Relaxed structures from a DFT study of Sn at the Σ9 (114)[1-10] symmetric tilt grain boundary in fcc Ir

They can include metastable forms and reference structures, such as a clean host or a free molecule. Learned potentials proposed many of the starting structures, and made any amorphous part.

A periodic cell (199 Ir and 1 Sn atoms), relaxed in r2SCAN with the first 36 atoms held:
200
Lattice="10.8752 0 0 5.4376 11.5349 0 0 0 23.2829" pbc="T T T"
Ir 4.758 9.458 0.509
Ir 7.477 9.458 0.509
Ir 10.196 9.458 0.509
Ir 12.914 9.458 0.509
Ir 3.399 4.571 0.567
Ir 6.117 4.571 0.567
Ir 8.836 4.571 0.567
Ir 11.555 4.571 0.567
Ir 0.68 0.226 0.78
Ir 3.399 0.226 0.78
Ir 6.117 0.226 0.78
Ir 8.836 0.226 0.78
Ir 6.117 7.232 1.702
Ir 8.836 7.232 1.702
Ir 11.555 7.232 1.702
Ir 14.274 7.232 1.702
Ir 2.039 2.496 1.785
Ir 4.758 2.496 1.785
Ir 7.477 2.496 1.785
Ir 10.196 2.496 1.785
Ir 4.758 4.405 21.476
Ir 7.477 4.405 21.476
Ir 10.196 4.405 21.476
Ir 12.914 4.405 21.476
Ir 6.117 8.802 21.663
Ir 8.836 8.802 21.663
Ir 11.555 8.802 21.663
Ir 14.274 8.802 21.663
Ir 2.039 1.825 22.407
Ir 4.758 1.825 22.407
Ir 7.477 1.825 22.407
Ir 10.196 1.825 22.407
Ir 4.758 6.691 22.827
Ir 7.477 6.691 22.827
Ir 10.196 6.691 22.827
Ir 12.914 6.691 22.827
Ir 6.118 9.694 2.719
Ir 8.837 9.694 2.719
Ir 11.556 9.694 2.72
Ir 14.275 9.694 2.72
Ir 4.761 5.187 2.876
Ir 7.477 5.189 2.88
Ir 10.194 5.187 2.876
Ir 12.915 5.189 2.879
Ir 0.678 0.717 3.381
Ir 3.397 0.717 3.381
Ir 6.117 0.717 3.381
Ir 8.834 0.717 3.381
Ir 4.759 7.769 3.958
Ir 7.477 7.767 3.957
Ir 10.196 7.769 3.958
Ir 12.915 7.767 3.958
Ir 3.4 3.271 4.174
Ir 6.119 3.27 4.175
Ir 8.837 3.271 4.176
Ir 11.556 3.271 4.175
Ir 7.478 10.383 4.884
Ir 10.196 10.38 4.886
Ir 12.915 10.381 4.885
Ir 15.635 10.381 4.886
Ir 3.399 5.837 5.194
Ir 6.116 5.841 5.201
Ir 8.838 5.842 5.202
Ir 11.555 5.838 5.194
Ir 2.041 1.371 5.614
Ir 4.761 1.37 5.613
Ir 7.478 1.368 5.617
Ir 10.196 1.37 5.614
Ir 6.121 8.448 6.206
Ir 8.835 8.447 6.206
Ir 11.555 8.444 6.203
Ir 14.276 8.444 6.203
Ir 2.039 3.894 6.455
Ir 4.758 3.892 6.453
Ir 7.477 3.893 6.456
Ir 10.195 3.892 6.453
Ir 6.12 10.97 7.132
Ir 8.836 10.97 7.133
Ir 11.557 10.97 7.132
Ir 14.275 10.97 7.132
Ir 4.769 6.513 7.461
Ir 7.477 6.52 7.482
Ir 10.186 6.512 7.462
Ir 12.915 6.522 7.479
Ir 3.398 1.954 7.892
Ir 6.116 1.952 7.895
Ir 8.838 1.952 7.896
Ir 11.556 1.954 7.892
Ir 7.477 9.042 8.518
Ir 12.915 9.045 8.515
Ir 4.763 9.053 8.512
Ir 10.193 9.052 8.512
Ir 3.402 4.588 8.632
Ir 6.118 4.577 8.634
Ir 8.835 4.578 8.634
Ir 11.551 4.588 8.631
Ir 2.042 0.096 9.441
Ir 4.754 0.103 9.424
Ir 7.479 0.093 9.434
Ir 10.205 0.104 9.425
Ir 3.413 7.113 9.768
Ir 6.113 7.13 9.828
Ir 8.841 7.129 9.827
Ir 11.543 7.114 9.77
Ir 2.039 2.73 10.009
Ir 4.76 2.728 10.006
Ir 7.477 2.724 10.011
Ir 10.194 2.729 10.006
Ir 6.117 9.711 10.767
Ir 8.841 9.711 10.767
Ir 11.555 9.726 10.764
Ir 14.277 9.726 10.765
Ir 3.407 4.804 11.19
Ir 6.118 4.839 11.184
Ir 8.837 4.84 11.184
Ir 11.549 4.805 11.189
Ir 3.398 2.116 12.153
Ir 6.119 2.116 12.153
Ir 8.836 2.115 12.153
Ir 11.556 2.118 12.154
Ir 4.823 6.94 12.214
Ir 10.132 6.945 12.213
Ir 7.477 6.975 12.205
Sn 12.916 7.141 12.166
Ir 7.479 11.323 12.408
Ir 10.19 11.337 12.413
Ir 12.916 11.33 12.418
Ir 15.643 11.336 12.412
Ir 7.478 4.304 13.35
Ir 2.04 4.275 13.351
Ir 4.756 4.309 13.353
Ir 10.2 4.308 13.353
Ir 6.115 9.05 13.434
Ir 8.84 9.049 13.435
Ir 11.534 9.126 13.464
Ir 14.297 9.126 13.464
Ir 2.039 1.814 14.362
Ir 4.758 1.838 14.363
Ir 7.477 1.837 14.363
Ir 10.195 1.838 14.363
Ir 6.119 6.35 14.534
Ir 8.837 6.35 14.533
Ir 3.407 6.323 14.556
Ir 11.547 6.323 14.556
Ir 7.477 10.825 15.034
Ir 10.182 10.832 15.043
Ir 12.915 10.83 15.043
Ir 15.648 10.833 15.043
Ir 3.398 3.761 15.609
Ir 6.119 3.764 15.608
Ir 8.835 3.765 15.608
Ir 11.556 3.761 15.609
Ir 4.758 8.271 15.823
Ir 7.477 8.269 15.82
Ir 10.197 8.271 15.823
Ir 12.915 8.263 15.821
Ir 0.677 1.157 16.541
Ir 3.401 1.156 16.541
Ir 6.117 1.162 16.54
Ir 8.837 1.162 16.539
Ir 4.768 5.686 16.864
Ir 7.478 5.689 16.853
Ir 10.187 5.687 16.863
Ir 12.915 5.688 16.852
Ir 6.121 10.165 17.273
Ir 8.834 10.165 17.273
Ir 11.554 10.17 17.271
Ir 14.275 10.171 17.271
Ir 2.039 3.097 17.855
Ir 4.756 3.091 17.861
Ir 7.477 3.092 17.861
Ir 10.198 3.091 17.861
Ir 6.119 7.64 18.102
Ir 8.834 7.641 18.102
Ir 11.555 7.64 18.1
Ir 14.273 7.639 18.099
Ir 2.04 0.565 18.784
Ir 4.759 0.563 18.786
Ir 7.477 0.564 18.784
Ir 10.195 0.562 18.785
Ir 3.399 5.014 19.142
Ir 6.114 5.017 19.13
Ir 8.84 5.016 19.131
Ir 11.554 5.013 19.142
Ir 4.758 9.578 19.546
Ir 7.477 9.578 19.546
Ir 10.195 9.578 19.546
Ir 12.914 9.579 19.546
Ir 3.397 2.489 20.163
Ir 6.117 2.49 20.164
Ir 8.835 2.49 20.165
Ir 11.555 2.489 20.164
Ir 4.758 6.957 20.28
Ir 7.476 6.954 20.281
Ir 10.195 6.957 20.281
Ir 12.914 6.958 20.279
Ir 6.117 11.436 21.085
Ir 8.836 11.436 21.085
Ir 11.555 11.437 21.084
Ir 14.273 11.436 21.084

A periodic cell (199 Ir and 1 Sn atoms), relaxed in r2SCAN with the first 36 atoms held:
200
Lattice="10.8752 0 0 5.4376 11.5349 0 0 0 23.2829" pbc="T T T"
Ir 4.758 9.458 0.509
Ir 7.477 9.458 0.509
Ir 10.196 9.458 0.509
Ir 12.914 9.458 0.509
Ir 3.399 4.571 0.567
Ir 6.117 4.571 0.567
Ir 8.836 4.571 0.567
Ir 11.555 4.571 0.567
Ir 0.68 0.226 0.78
Ir 3.399 0.226 0.78
Ir 6.117 0.226 0.78
Ir 8.836 0.226 0.78
Ir 6.117 7.232 1.702
Ir 8.836 7.232 1.702
Ir 11.555 7.232 1.702
Ir 14.274 7.232 1.702
Ir 2.039 2.496 1.785
Ir 4.758 2.496 1.785
Ir 7.477 2.496 1.785
Ir 10.196 2.496 1.785
Ir 4.758 4.405 21.476
Ir 7.477 4.405 21.476
Ir 10.196 4.405 21.476
Ir 12.914 4.405 21.476
Ir 6.117 8.802 21.663
Ir 8.836 8.802 21.663
Ir 11.555 8.802 21.663
Ir 14.274 8.802 21.663
Ir 2.039 1.825 22.407
Ir 4.758 1.825 22.407
Ir 7.477 1.825 22.407
Ir 10.196 1.825 22.407
Ir 4.758 6.691 22.827
Ir 7.477 6.691 22.827
Ir 10.196 6.691 22.827
Ir 12.914 6.691 22.827
Ir 6.118 9.7 2.714
Ir 8.837 9.699 2.716
Ir 11.556 9.699 2.718
Ir 14.275 9.698 2.716
Ir 4.756 5.199 2.885
Ir 7.48 5.199 2.885
Ir 10.196 5.194 2.875
Ir 12.916 5.195 2.876
Ir 0.679 0.725 3.379
Ir 3.397 0.721 3.379
Ir 6.116 0.723 3.379
Ir 8.835 0.72 3.379
Ir 4.761 7.78 3.958
Ir 7.475 7.78 3.958
Ir 10.196 7.776 3.959
Ir 12.915 7.776 3.959
Ir 3.401 3.273 4.165
Ir 6.119 3.279 4.176
Ir 8.836 3.273 4.165
Ir 11.556 3.277 4.174
Ir 7.474 10.382 4.878
Ir 10.196 10.386 4.883
Ir 12.915 10.386 4.883
Ir 15.637 10.382 4.878
Ir 3.409 5.844 5.185
Ir 8.827 5.844 5.184
Ir 11.555 5.848 5.197
Ir 6.118 5.852 5.205
Ir 2.045 1.37 5.614
Ir 4.761 1.379 5.609
Ir 7.477 1.378 5.61
Ir 10.194 1.37 5.614
Ir 11.556 8.448 6.215
Ir 6.118 8.45 6.214
Ir 8.835 8.453 6.206
Ir 14.276 8.453 6.206
Ir 2.041 3.906 6.444
Ir 10.192 3.906 6.444
Ir 4.757 3.908 6.453
Ir 7.477 3.907 6.453
Ir 6.119 10.992 7.12
Ir 8.825 11 7.113
Ir 11.557 10.985 7.125
Ir 14.288 11 7.113
Ir 4.755 6.536 7.496
Ir 7.481 6.536 7.496
Ir 10.183 6.511 7.452
Ir 12.927 6.511 7.452
Ir 3.397 1.984 7.883
Ir 6.118 1.974 7.885
Ir 8.838 1.984 7.883
Ir 11.555 1.962 7.887
Ir 4.757 9.064 8.511
Ir 7.479 9.064 8.512
Ir 10.179 9.092 8.49
Ir 12.932 9.091 8.489
Ir 3.396 4.592 8.637
Ir 6.117 4.589 8.634
Ir 8.838 4.592 8.637
Ir 11.555 4.555 8.618
Ir 2.041 0.112 9.418
Ir 4.753 0.127 9.4
Ir 7.486 0.127 9.402
Ir 10.199 0.112 9.418
Ir 6.119 7.149 9.855
Sn 11.556 7.138 9.909
Ir 3.444 7.168 9.866
Ir 8.793 7.168 9.866
Ir 2.041 2.73 10.015
Ir 4.76 2.74 10.014
Ir 7.476 2.74 10.014
Ir 10.194 2.731 10.015
Ir 6.12 9.743 10.757
Ir 8.847 9.752 10.758
Ir 14.267 9.752 10.757
Ir 11.557 9.856 10.771
Ir 3.396 4.838 11.187
Ir 6.119 4.841 11.188
Ir 8.842 4.838 11.187
Ir 11.556 4.756 11.209
Ir 11.556 2.061 12.145
Ir 3.401 2.104 12.157
Ir 6.118 2.09 12.152
Ir 8.835 2.103 12.157
Ir 4.757 6.944 12.23
Ir 7.481 6.944 12.232
Ir 10.162 6.914 12.298
Ir 12.95 6.911 12.298
Ir 7.478 11.313 12.436
Ir 15.636 11.313 12.436
Ir 10.184 11.323 12.466
Ir 12.93 11.323 12.466
Ir 2.049 4.304 13.366
Ir 4.762 4.298 13.352
Ir 7.475 4.298 13.352
Ir 10.188 4.303 13.366
Ir 6.118 9.025 13.418
Ir 11.556 9.029 13.441
Ir 8.839 9.053 13.41
Ir 14.272 9.053 13.41
Ir 2.037 1.831 14.366
Ir 4.759 1.832 14.367
Ir 7.476 1.832 14.367
Ir 10.197 1.831 14.366
Ir 6.118 6.342 14.544
Ir 11.556 6.337 14.549
Ir 3.409 6.323 14.565
Ir 8.827 6.324 14.565
Ir 7.475 10.806 15.033
Ir 10.195 10.807 15.039
Ir 12.917 10.806 15.039
Ir 15.638 10.805 15.032
Ir 3.402 3.75 15.617
Ir 6.118 3.758 15.609
Ir 8.833 3.751 15.617
Ir 11.555 3.757 15.61
Ir 4.758 8.261 15.829
Ir 7.478 8.261 15.829
Ir 10.194 8.257 15.83
Ir 12.916 8.257 15.83
Ir 6.118 1.149 16.539
Ir 0.68 1.15 16.537
Ir 3.398 1.151 16.537
Ir 8.837 1.15 16.537
Ir 4.756 5.687 16.854
Ir 7.48 5.687 16.854
Ir 10.196 5.681 16.866
Ir 12.915 5.681 16.866
Ir 6.118 10.162 17.269
Ir 8.836 10.161 17.268
Ir 11.555 10.162 17.27
Ir 14.275 10.161 17.268
Ir 2.04 3.087 17.86
Ir 4.76 3.086 17.861
Ir 7.476 3.086 17.86
Ir 10.195 3.086 17.859
Ir 6.117 7.633 18.106
Ir 8.836 7.636 18.107
Ir 11.555 7.635 18.108
Ir 14.273 7.635 18.106
Ir 2.039 0.558 18.785
Ir 4.758 0.558 18.784
Ir 7.477 0.558 18.785
Ir 10.195 0.558 18.785
Ir 3.401 5.008 19.142
Ir 6.117 5.009 19.139
Ir 8.834 5.007 19.141
Ir 11.555 5.008 19.14
Ir 4.758 9.575 19.548
Ir 7.477 9.575 19.548
Ir 10.195 9.577 19.548
Ir 12.915 9.577 19.548
Ir 3.398 2.485 20.165
Ir 6.117 2.488 20.163
Ir 8.835 2.485 20.166
Ir 11.554 2.486 20.163
Ir 4.758 6.953 20.281
Ir 7.476 6.952 20.281
Ir 10.195 6.953 20.281
Ir 12.914 6.953 20.281
Ir 6.117 11.435 21.085
Ir 8.836 11.434 21.087
Ir 11.555 11.434 21.087
Ir 14.274 11.435 21.087

A periodic cell (199 Ir and 1 Sn atoms), relaxed in r2SCAN with the first 36 atoms held:
200
Lattice="10.8752 0 0 5.4376 11.5349 0 0 0 23.2829" pbc="T T T"
Ir 4.758 9.458 0.509
Ir 7.477 9.458 0.509
Ir 10.196 9.458 0.509
Ir 12.914 9.458 0.509
Ir 3.399 4.571 0.567
Ir 6.117 4.571 0.567
Ir 8.836 4.571 0.567
Ir 11.555 4.571 0.567
Ir 0.68 0.226 0.78
Ir 3.399 0.226 0.78
Ir 6.117 0.226 0.78
Ir 8.836 0.226 0.78
Ir 6.117 7.232 1.702
Ir 8.836 7.232 1.702
Ir 11.555 7.232 1.702
Ir 14.274 7.232 1.702
Ir 2.039 2.496 1.785
Ir 4.758 2.496 1.785
Ir 7.477 2.496 1.785
Ir 10.196 2.496 1.785
Ir 4.758 4.405 21.476
Ir 7.477 4.405 21.476
Ir 10.196 4.405 21.476
Ir 12.914 4.405 21.476
Ir 6.117 8.802 21.663
Ir 8.836 8.802 21.663
Ir 11.555 8.802 21.663
Ir 14.274 8.802 21.663
Ir 2.039 1.825 22.407
Ir 4.758 1.825 22.407
Ir 7.477 1.825 22.407
Ir 10.196 1.825 22.407
Ir 4.758 6.691 22.827
Ir 7.477 6.691 22.827
Ir 10.196 6.691 22.827
Ir 12.914 6.691 22.827
Ir 6.118 9.696 2.723
Ir 8.835 9.693 2.724
Ir 11.556 9.695 2.725
Ir 14.276 9.693 2.725
Ir 4.761 5.179 2.872
Ir 7.475 5.178 2.871
Ir 10.196 5.183 2.876
Ir 12.915 5.183 2.875
Ir 0.679 0.714 3.387
Ir 3.398 0.715 3.378
Ir 6.117 0.709 3.382
Ir 8.835 0.715 3.378
Ir 4.754 7.763 3.956
Ir 7.481 7.763 3.955
Ir 10.195 7.769 3.957
Ir 12.916 7.769 3.958
Ir 3.402 3.269 4.179
Ir 6.119 3.266 4.186
Ir 8.835 3.269 4.179
Ir 11.556 3.271 4.185
Ir 7.475 10.373 4.896
Ir 10.194 10.377 4.895
Ir 12.917 10.377 4.895
Ir 15.636 10.373 4.896
Ir 3.41 5.843 5.184
Ir 6.118 5.836 5.198
Ir 8.826 5.844 5.184
Ir 11.555 5.84 5.188
Ir 2.061 1.363 5.604
Ir 4.762 1.357 5.632
Ir 7.476 1.357 5.632
Ir 10.177 1.363 5.605
Ir 6.118 8.409 6.197
Ir 8.834 8.444 6.21
Ir 11.556 8.438 6.207
Ir 14.277 8.444 6.21
Ir 2.054 3.918 6.442
Ir 10.18 3.919 6.442
Ir 4.756 3.885 6.461
Ir 7.478 3.885 6.461
Ir 6.119 10.914 7.171
Ir 8.829 10.968 7.162
Ir 11.556 10.96 7.156
Ir 14.283 10.97 7.162
Ir 4.757 6.506 7.477
Ir 7.479 6.506 7.477
Ir 10.194 6.512 7.462
Ir 12.918 6.512 7.462
Ir 6.118 1.929 7.939
Sn 11.555 1.901 7.925
Ir 3.46 1.961 7.919
Ir 8.775 1.962 7.918
Ir 4.754 9.021 8.523
Ir 7.481 9.021 8.523
Ir 10.197 9.036 8.518
Ir 12.914 9.036 8.518
Ir 3.391 4.569 8.639
Ir 6.117 4.564 8.638
Ir 8.843 4.569 8.639
Ir 11.555 4.602 8.639
Ir 4.756 0.063 9.483
Ir 7.484 0.062 9.484
Ir 7.498 11.514 9.578
Ir 15.617 11.513 9.578
Ir 3.393 7.072 9.782
Ir 6.118 7.07 9.789
Ir 8.844 7.073 9.783
Ir 11.556 7.092 9.793
Ir 2.058 2.74 10.055
Ir 4.751 2.736 10.051
Ir 7.485 2.736 10.051
Ir 10.177 2.741 10.056
Ir 6.12 9.591 10.814
Ir 8.854 9.582 10.816
Ir 11.557 9.624 10.792
Ir 14.261 9.582 10.816
Ir 3.403 4.87 11.201
Ir 6.119 4.859 11.2
Ir 8.833 4.87 11.201
Ir 11.556 4.856 11.197
Ir 11.555 2.038 12.149
Ir 3.405 2.024 12.165
Ir 6.118 2.025 12.154
Ir 8.83 2.02 12.164
Ir 4.756 7.045 12.16
Ir 7.479 7.047 12.16
Ir 10.194 7.056 12.158
Ir 12.917 7.056 12.157
Ir 7.48 11.271 12.411
Ir 10.2 11.27 12.407
Ir 12.915 11.268 12.407
Ir 15.635 11.27 12.411
Ir 2.04 4.284 13.34
Ir 4.76 4.285 13.342
Ir 7.478 4.284 13.342
Ir 10.197 4.284 13.34
Ir 6.119 9.045 13.502
Ir 8.837 9.038 13.51
Ir 11.556 9.043 13.489
Ir 14.275 9.039 13.509
Ir 2.038 1.829 14.368
Ir 4.759 1.832 14.372
Ir 7.476 1.832 14.372
Ir 10.196 1.829 14.368
Ir 3.398 6.345 14.494
Ir 6.118 6.348 14.492
Ir 8.838 6.345 14.493
Ir 11.555 6.347 14.489
Ir 10.196 10.826 15.041
Ir 12.915 10.826 15.041
Ir 7.478 10.827 15.05
Ir 15.633 10.826 15.051
Ir 3.398 3.763 15.601
Ir 6.117 3.761 15.601
Ir 8.836 3.763 15.601
Ir 11.555 3.76 15.598
Ir 4.759 8.257 15.828
Ir 7.477 8.257 15.828
Ir 10.197 8.256 15.827
Ir 12.914 8.256 15.827
Ir 0.68 1.156 16.541
Ir 3.399 1.157 16.541
Ir 6.117 1.157 16.543
Ir 8.835 1.157 16.541
Ir 4.758 5.694 16.829
Ir 7.477 5.694 16.829
Ir 10.196 5.693 16.829
Ir 12.915 5.693 16.829
Ir 6.118 10.164 17.278
Ir 8.839 10.163 17.275
Ir 11.556 10.163 17.273
Ir 14.273 10.163 17.276
Ir 2.04 3.094 17.857
Ir 4.758 3.094 17.858
Ir 7.477 3.094 17.858
Ir 10.196 3.094 17.857
Ir 6.117 7.633 18.105
Ir 8.836 7.633 18.105
Ir 11.555 7.633 18.105
Ir 14.273 7.634 18.105
Ir 2.038 0.561 18.786
Ir 4.757 0.562 18.786
Ir 7.477 0.562 18.786
Ir 10.196 0.562 18.785
Ir 3.399 5.019 19.121
Ir 6.118 5.02 19.122
Ir 8.836 5.019 19.121
Ir 11.555 5.02 19.12
Ir 4.758 9.575 19.546
Ir 7.477 9.575 19.546
Ir 10.195 9.575 19.546
Ir 12.914 9.576 19.546
Ir 3.398 2.49 20.163
Ir 6.117 2.491 20.161
Ir 8.836 2.49 20.162
Ir 11.555 2.491 20.162
Ir 4.757 6.95 20.282
Ir 7.477 6.95 20.282
Ir 10.195 6.95 20.283
Ir 12.914 6.95 20.283
Ir 6.117 11.435 21.09
Ir 8.836 11.435 21.086
Ir 11.555 11.435 21.087
Ir 14.274 11.435 21.087

A slab (200 Ir and 1 Sn atoms), relaxed in r2SCAN with the first 36 atoms held:
201
Lattice="10.8752 0 0 5.4376 11.5349 0 0 0 35.73" pbc="T T F"
Ir 2.04 4.224 15.573
Ir 4.759 4.224 15.573
Ir 7.477 4.224 15.573
Ir 10.196 4.224 15.573
Ir 6.118 8.422 16.151
Ir 8.837 8.422 16.151
Ir 11.555 8.422 16.151
Ir 14.274 8.422 16.151
Ir 2.04 1.862 16.715
Ir 4.759 1.862 16.715
Ir 7.477 1.862 16.715
Ir 10.196 1.862 16.715
Ir 4.759 6.303 17.214
Ir 7.477 6.303 17.214
Ir 10.196 6.303 17.214
Ir 12.915 6.303 17.214
Ir 4.759 9.906 17.844
Ir 7.477 9.906 17.844
Ir 10.196 9.906 17.844
Ir 12.915 9.906 17.844
Ir 3.399 4.138 17.882
Ir 6.118 4.138 17.882
Ir 8.837 4.138 17.882
Ir 11.555 4.138 17.882
Ir 0.68 0.536 18.513
Ir 3.399 0.536 18.513
Ir 6.118 0.536 18.513
Ir 8.837 0.536 18.513
Ir 6.118 7.629 19.012
Ir 8.837 7.629 19.012
Ir 11.555 7.629 19.012
Ir 14.274 7.629 19.012
Ir 2.04 2.655 19.575
Ir 4.759 2.655 19.575
Ir 7.477 2.655 19.575
Ir 10.196 2.655 19.575
Ir 3.401 1.843 6.5
Ir 6.12 1.843 6.5
Ir 8.838 1.843 6.5
Ir 11.557 1.843 6.5
Ir 7.48 11.047 7.016
Ir 10.199 11.047 7.016
Ir 12.917 11.047 7.016
Ir 15.636 11.047 7.016
Ir 2.042 4.011 7.608
Ir 4.76 4.011 7.608
Ir 7.479 4.011 7.608
Ir 10.198 4.011 7.608
Ir 6.119 8.863 7.998
Ir 8.838 8.863 7.998
Ir 11.557 8.863 7.998
Ir 14.276 8.863 7.998
Ir 2.041 1.548 8.663
Ir 4.759 1.548 8.663
Ir 7.478 1.548 8.663
Ir 10.197 1.548 8.663
Ir 3.401 6.06 8.781
Ir 6.12 6.06 8.781
Ir 8.839 6.06 8.781
Ir 11.558 6.06 8.781
Ir 7.479 10.556 9.518
Ir 10.198 10.556 9.518
Ir 12.917 10.556 9.518
Ir 15.635 10.556 9.518
Ir 3.4 3.508 9.859
Ir 6.119 3.508 9.859
Ir 8.838 3.508 9.859
Ir 11.556 3.508 9.859
Ir 4.759 7.959 10.163
Ir 7.478 7.959 10.163
Ir 10.196 7.959 10.163
Ir 12.915 7.959 10.163
Ir 0.681 0.903 10.875
Ir 3.4 0.903 10.875
Ir 6.119 0.903 10.875
Ir 8.838 0.903 10.875
Ir 4.759 5.463 11.095
Ir 7.478 5.462 11.095
Ir 10.197 5.462 11.095
Ir 12.915 5.462 11.095
Ir 6.119 9.915 11.723
Ir 8.838 9.915 11.723
Ir 11.556 9.915 11.723
Ir 14.275 9.915 11.723
Ir 2.041 2.856 12.109
Ir 4.759 2.855 12.109
Ir 7.478 2.856 12.109
Ir 10.197 2.856 12.109
Ir 6.119 7.391 12.469
Ir 8.838 7.391 12.469
Ir 11.556 7.391 12.469
Ir 14.275 7.391 12.469
Ir 2.041 0.29 13.168
Ir 4.76 0.29 13.168
Ir 7.478 0.29 13.168
Ir 10.197 0.29 13.168
Ir 3.399 4.801 13.339
Ir 6.118 4.801 13.339
Ir 8.837 4.801 13.339
Ir 11.556 4.801 13.34
Ir 4.759 9.324 14.005
Ir 7.478 9.324 14.005
Ir 10.197 9.324 14.005
Ir 12.916 9.324 14.005
Ir 3.4 2.228 14.402
Ir 6.119 2.228 14.401
Ir 8.837 2.228 14.402
Ir 11.556 2.228 14.402
Ir 4.759 6.699 14.642
Ir 7.478 6.699 14.642
Ir 10.196 6.699 14.642
Ir 12.915 6.699 14.642
Ir 6.117 11.208 15.567
Ir 8.836 11.208 15.566
Ir 11.555 11.207 15.571
Ir 14.274 11.209 15.566
Ir 4.758 5.442 20.162
Ir 7.477 5.442 20.163
Ir 10.195 5.437 20.16
Ir 12.915 5.437 20.161
Ir 6.118 9.985 20.153
Ir 8.836 9.986 20.152
Ir 11.555 9.984 20.155
Ir 14.275 9.986 20.152
Ir 0.681 0.93 21.083
Ir 3.401 0.929 21.082
Ir 6.118 0.931 21.081
Ir 8.836 0.929 21.082
Ir 4.76 7.997 21.33
Ir 7.476 7.997 21.33
Ir 10.195 7.99 21.327
Ir 12.917 7.991 21.327
Ir 3.4 3.553 21.724
Ir 6.118 3.56 21.722
Ir 8.836 3.554 21.723
Ir 11.556 3.557 21.722
Ir 7.477 10.566 22.383
Ir 10.201 10.564 22.378
Ir 12.91 10.564 22.377
Ir 15.634 10.565 22.383
Ir 3.401 6.055 22.561
Ir 6.119 6.06 22.562
Ir 8.836 6.055 22.561
Ir 11.556 6.055 22.563
Ir 2.04 1.62 23.255
Ir 4.759 1.626 23.255
Ir 7.479 1.626 23.254
Ir 10.197 1.62 23.255
Ir 6.119 8.626 23.634
Ir 8.839 8.625 23.624
Ir 11.557 8.62 23.622
Ir 14.274 8.625 23.624
Ir 2.038 4.144 24.013
Ir 4.758 4.147 24.01
Ir 7.479 4.146 24.011
Ir 10.199 4.145 24.012
Ir 6.118 11.229 24.63
Ir 8.85 11.22 24.601
Ir 11.556 11.229 24.625
Ir 14.262 11.22 24.602
Ir 4.763 6.67 24.853
Ir 7.475 6.67 24.853
Ir 10.196 6.667 24.853
Ir 12.917 6.667 24.853
Ir 11.556 2.208 25.543
Ir 3.401 2.197 25.555
Ir 6.118 2.198 25.562
Ir 8.836 2.197 25.555
Ir 4.763 9.297 25.89
Ir 7.475 9.297 25.89
Ir 10.194 9.277 25.871
Ir 12.919 9.277 25.872
Ir 3.395 4.793 26.219
Ir 6.119 4.789 26.218
Ir 8.844 4.793 26.219
Ir 11.557 4.784 26.233
Ir 2.083 0.302 26.937
Ir 4.767 0.29 26.93
Ir 7.474 0.29 26.929
Ir 10.158 0.302 26.936
Ir 6.119 7.333 27.068
Ir 8.833 7.318 27.061
Ir 11.556 7.316 27.059
Ir 14.28 7.318 27.061
Ir 4.768 3.094 27.731
Ir 7.471 3.095 27.731
Ir 2.056 3.048 27.758
Ir 10.183 3.047 27.757
Ir 8.862 9.769 28.134
Ir 11.557 9.782 28.121
Ir 14.253 9.769 28.134
Ir 6.121 9.818 28.187
Ir 3.4 5.28 28.716
Ir 6.12 5.29 28.714
Ir 8.842 5.28 28.715
Ir 11.558 5.303 28.724
Sn 0.681 1.021 29.176
Ir 4.759 7.61 29.229
Ir 7.481 7.609 29.23
Ir 10.201 7.607 29.228
Ir 12.914 7.607 29.228
